Computed values

With r²SCAN, we obtain for an O atom (bonded to 1 In, 1 Ga and 1 Zn; 2.62 Å from the defect) at an O vacancy (charge +2; the missing O was bonded to 3 In; nearest metals In at 2.3 Å, In at 2.6 Å, In at 2.7 Å, Ga at 2.8 Å and Ga at 3.1 Å) in melt-quenched amorphous InGaZnO4 (quench rate 3 K/ps) (remark: not checked against measurements; a learned potential made the glass; without the cell's charged background, about 0.2 eV higher per unit of positive charge; with the core hole its sign may differ) an initial-state O 1s core-level binding energy shift relative to the O average in the defect-free film of 0.21 eV and an O 1s BE shift (initial state only, same atom, defective minus pristine) of 0.27 eV.